DFT results

Ta2Nb4C3N3 [Pc], 2 + 2 superlattice by r2SCAN → near-Fermi-level density of states (DOS, window half-width ≈ 0.4 eV) 0.510 states/eV per atom
YScIn [No. 156], periodic 4/4 multilayer by vdW-DF2 → calculated electronic band gap 0.0 eV
scandium orthoniobate (ScNbO4) [No. 65] by PBE → directionally averaged hole effective mass (harmonic mean) 2.206 m_e
MgGeAsP [I212121], 1 + 1 superlattice by r2SCAN → electron band mass 0.40 m_e